DFT results

unimolecular decomposition of ZrOF(g) to ZrO(g) and F(g) | B2GP-PLYP-D3(BJ)//ωB97X-D3(BJ) (remark: not checked against measurements; a ground state's spin is unsure) | bond dissociation energy at 0 K 6.31 eV
dissociation of gaseous MnO(OH)₂ into MnO(OH) and OH | r2SCAN-D4//ωB97X-D3(BJ) (remark: not checked against measurements) | bond dissociation energy at 0 K 3.79 eV
gas-phase dissociation 4-FC6H4NH2 → C6H6N (SMILES Nc1cc[c]cc1) + F, parent molecule: 4-fluoroaniline | ωB97M-V//ωB97X-D3(BJ) (remark: not checked against measurements) | bond dissociation energy at 0 K 5.51 eV
the gas-phase dissociation VOCl → VCl + O | PBE0-D3(BJ)//ωB97X-D3(BJ) (remark: not checked against measurements) | bond dissociation energy at 0 K 6.21 eV